| formula | space group | case | method | remark | result |
|---|---|---|---|---|---|
| α-cristobalite SiO2(101) with 4.9 single silanols per nm² | - | etch step (*O)TiF3 + HF(g) + H2O(g) → *OH + H2O(g) + TiF4(g) (HF breaking the last Ti-O back bond, with H2O as the proton's relay; once the site has reacted with 2 HF; Ti in place of the reacting Si atom; the site also has a dative bond to *OH), 1.63 nm² cell | rev-vdW-DF2//r2SCAN+rVV10 | r2SCAN+rVV10 missed its lab check on barriers; a higher saddle may lie on the way; the saddle covers only a later part of the step; the saddle covers only part of the step | backward activation energy E_a,b (adsorbed products as reference) 0.78 eV |
| alpha-GeSe | Pnma | B on Ge's site | hybrid DFT (HSE06) | not checked against measurements | transition level ε(+/-) measured from the VBM 0.94 eV; transition level ε(+/-) measured down from the CBM 0.42 eV |
| OSG network (SiCOH) of composition Si27C18O45H54 with 1.5 silicon atoms per CH3 group | - | one CH4 molecule, at the limiting aperture of a single model cell, centered 2.17 Å from the closest atom of the undeformed glass, with a nearest contact of 2.23 Å from diffusant H to network H | transition-state theory on r2SCAN+rVV10 | not checked against measurements; the glass is a bond-switching model; uncertain by an order of magnitude or more; a real film may be far more permeable | log10(P in mol/m/s/Pa) for the given cell, dilute-gas regime, 25 °C -17.3; log10(P in mol/m/s/Pa) for the given cell, dilute-gas regime, 200 °C -16.1; log10(P in mol/m/s/Pa) for the given cell, dilute-gas regime, 400 °C -15.4 |
| amorphous Si2N2O network | - | reaction Si-N + H2 → Si-H + H-N of one molecule with one Si-N bond, mean value for 3 representative bonds | rev-vdW-DF2 on r2SCAN+rVV10 geometries | barely checked against measurements; a learned potential made the glass; probably about 0.2 eV too low, to judge by coupled cluster on molecules; at some sites the attacked bond doesn't fully break | TS energy (relative to the isolated molecule and bare glass) 2.76 eV; reaction barrier measured from the molecule's most stable state beside the bond 2.20 eV |
| Lu-substituted polar orthorhombic ZrO2 with Lu on 18.8% of cation sites and 4.69% of the O sites vacant to compensate it | - | zero stress, one Zr26Lu6O61 special quasirandom structure (SQS) | DFT-PBEsol | not checked against measurements; the polar phase is strongly distorted | Hill-averaged bulk modulus 190 GPa; modulus of rigidity (Hill average) 81 GPa |
| bare Co(0001) surface | - | MoCl5 adsorbed on a full inhibitor layer of aniline (bound by aniline → C6H6N* + ½ H2; 2.0 per nm²), at a gas pressure of 10 Pa, in a 1.47 nm² simulation cell | transition-state theory on r2SCAN+rVV10 | not checked against measurements; the inhibitors move aside, over an unknown barrier; with estimated vibrations | log10(equilibrium coverage) of the molecularly adsorbed species at 400 °C, as a fraction of sites and with reactions neglected 0.0 |
| gas-phase reaction TiBr3 → TiBr2 + Br | - | - | PBE0-D3(BJ) | not checked against measurements | ΔH_r(T = 298 K) 362.9 kJ mol⁻¹; molar reaction entropy at 298 K, 1 bar 132 J/(mol K) |
| amorphous In-Ga-Zn-O (In:Ga:Zn = 2:1:1) | - | In atom (with a share of the trapped electrons; neighbours O at 2.13, 2.28, 2.32 and 2.37 Å; nearest metal Ga at 2.81 Å; 1.89 Å from the defect) at an O vacancy (charge 0; the missing O was bonded to 2 In and 1 Ga; nearest metals Ga at 1.6 Å, In at 1.9 Å, In at 2.6 Å, Zn at 2.7 Å and Zn at 2.9 Å) | HSE06 ΔSCF on r2SCAN geometries | not checked against measurements; a learned potential made the glass | In 3d XPS binding energy shift vs. the mean over In atoms in the defect-free film -0.07 eV |
| isolated Ru atom adsorbed on Mo(110) covered by two pseudomorphic Ta overlayers | - | - | DFT-PBEsol | the same calculation in r2SCAN+rVV10 missed its lab check on metal adatoms; the added element's arrangement is assumed | adsorption energy relative to the free atom (negative = bound) -7.407 eV |
| amorphous Si3N4 with 4.3 NH2 and 4.3 NH per nm² | - | C atom (bonded to 2 H, C and Ga; one of 3 alike) of intact adsorbed GaEt3, coverage 0.86 per nm² | PBEsol ΔSCF on r2SCAN+rVV10 geometries | not checked against measurements; one small patch, and a learned potential made the glass; the surface is metastable, as it has a lower form | core-level C 1s binding-energy shift (relative to C bonded to 2 H, C and Ga in gaseous GaEt3) -2.18 eV |
| Ni_2 cluster on monolayer WSe2 | - | minimum-energy piled-up or vertical arrangement | r2SCAN+rVV10 | - | shortest Ni-Ni distance in the cluster 2.16 angstrom; min. distance to a surface selenium atom 2.27 angstrom; net atomic charge summed over the cluster, Bader method 0.12 e; cluster net spin magnetic moment from Hirshfeld analysis 2.0 Bohr magnetons; adhesion energy relative to the free cluster frozen in its supported geometry (positive = bound) 2.36 eV |
| amorphous In-Ga-Zn-O (In:Ga:Zn = 1:4:1) | - | O atom (neighbours Ga at 1.86 Å (which has 4 O), In at 2.12 Å (3 O), In at 2.17 Å (6 O); 3.28 Å from the defect) at an O vacancy (charge +1; the missing O was bonded to 1 In and 2 Ga; nearest metals In at 1.6 Å, Ga at 2.6 Å, Ga at 3.1 Å, Zn at 3.3 Å and Ga at 3.4 Å) | DFT (r2SCAN) | not checked against measurements; a learned potential made the glass; this form is never the stable one in HSE06 | isotropic ¹⁷O hyperfine constant a_iso -58.5 MHz; ¹⁷O hyperfine principal value (smallest in magnitude) -49.0 MHz; intermediate-magnitude ¹⁷O A-tensor principal component -49.1 MHz; largest-magnitude principal value of the ¹⁷O hyperfine tensor -77.5 MHz |